Computed values

interstitial H in a non-crystalline In-Ga-Zn mixed oxide (In:Ga:Zn = 10:1:1 by moles of metal), sample #6, 177 atoms / DD-PBE0 + transition-state theory with r2SCAN prefactors (remark: a learned potential made the glass; the activation energy is too high, to judge by measurements) / log10 of the diffusion pre-exponential factor D0 in cm²/s, charge state +1, 100 to 400 °C -1.6
interstitial H in a non-crystalline In-Ga-Zn mixed oxide (In:Ga:Zn = 1:1:2 by moles of metal), sample #1, 162 atoms / DD-PBE0 + transition-state theory with r2SCAN prefactors (remark: a learned potential made the glass; the activation energy is too high, to judge by measurements) / log10 of the diffusion pre-exponential factor D0 in cm²/s, charge state +1, 100 to 400 °C -1.3
interstitial H in a non-crystalline In-Ga-Zn mixed oxide (In:Ga:Zn = 2:2:1 by moles of metal), sample #5, 168 atoms / r2SCAN + transition-state theory (remark: a learned potential made the glass; the activation energy is too high, to judge by measurements) / log10 of the diffusion pre-exponential factor D0 in cm²/s, charge state +1, 100 to 400 °C -1.3
interstitial H in amorphous InGaZnO4 of low density (5.24 g/cm³), 168-atom sample no. 2 / HISS + transition-state theory with r2SCAN prefactors (remark: a learned potential made the glass; the activation energy is too high, to judge by measurements) / log10 of the diffusion pre-exponential factor D0 in cm²/s, charge state +1, 100 to 400 °C -2.0
interstitial H in a non-crystalline In-Ga-Zn mixed oxide (In:Ga:Zn = 2:1:1 by moles of metal), sample #5, 171 atoms / HISS + transition-state theory with r2SCAN prefactors (remark: a learned potential made the glass; the activation energy is too high, to judge by measurements) / log10 of the diffusion pre-exponential factor D0 in cm²/s, charge state +1, 100 to 400 °C -1.3
oxygen vacancy in amorphous In–Ga–Zn–O (In:Ga:Zn = 5:1:6), sample #2, 162 atoms / HSE06 (relaxed in HSE06) + transition-state theory with r2SCAN prefactors (remark: a learned potential made the glass; not checked against measurements; corrected for the glass's own relaxation) / log10 of the diffusion pre-exponential factor D0 in cm²/s, charge state +2, 100 to 400 °C -0.1